First-principles data

Within GGA-PBEsol, a neutral As vacancy defect (Vac_As) in Al1 As1 Ca1 [P3m1] (supercell size: 27 atoms) is found to have a mean outward shift of the defect site's first shell of neighbours of -0.522 Å and a largest shift of a host atom of 1.357 Å. A neutral Ru vacancy in RuAl2 [I4/mmm] (27-atom cell) was studied in GGA-PBE, where its mean outward shift of the defect site's first shell of neighbours equals -0.026 Å and its largest shift of a host atom equals 0.070 Å. A neutral Th-on-Pt antisite (4-fold site) in ThPt2Si2 [P4/nmm] (30-atom cell) was studied in r²SCAN, where its mean outward shift of the defect site's first shell of neighbours equals 0.303 Å and its largest shift of a host atom equals 0.311 Å. Within GGA-PBEsol, a neutral Zn vacancy defect (Vac_Zn) (site 4 of 5) in Mg1 S3 Se3 Zn5 [P3m1] (supercell size: 36 atoms) is found to have a mean outward shift of the defect site's first shell of neighbours of -0.149 Å and a largest shift of a host atom of 0.162 Å. Within r²SCAN, a neutral Al vacancy defect (Vac_Al) (12-fold site) in Ag1 Al3 Cu1 [P3m1] (supercell size: 30 atoms) is found to have a mean outward shift of the defect site's first shell of neighbours of -0.042 Å and a largest shift of a host atom of 0.122 Å. A neutral N vacancy defect (Vac_N) (site 3 of 4) in C1 N4 Nb4 W1 [P3m1] (supercell size: 40 atoms) was studied in r²SCAN, where its mean outward shift of the defect site's first shell of neighbours equals 0.003 Å and its largest shift of a host atom equals 0.055 Å. A neutral Pd vacancy (8-fold site) in SrPd5 [P6/mmm] (36-atom cell) was studied in DFT-LDA, where its mean outward shift of the defect site's first shell of neighbours equals -0.051 Å and its largest shift of a host atom equals 0.062 Å. Neutral antisite C on the Si sublattice (C_Si) (site 5 of 7) in ordered Sn0.125Si0.875C [Pm] (supercell size: 32 atoms) was studied in r²SCAN, where its mean outward shift of the defect site's first shell of neighbours equals -0.164 Å and its largest shift of a host atom equals 0.192 Å.